A Zn atom (bonded to 4 O; 3.58 Å from the defect) at an O vacancy holding one H (charge +1; as H on metal; the missing O was bonded to 2 In and 1 Ga; nearest metals Ga at 2.0 Å, In at 2.1 Å, In at 2.7 Å, Ga at 3.0 Å and Zn at 3.3 Å) in amorphous InGaZnO₄ with a low mass density of 5.53 g cm⁻³ was studied in LAK on r²SCAN geometries (remark: such values missed their lab check; a learned potential made the glass), where its quadrupole coupling C_Q of ⁶⁷Zn equals -25.8 MHz.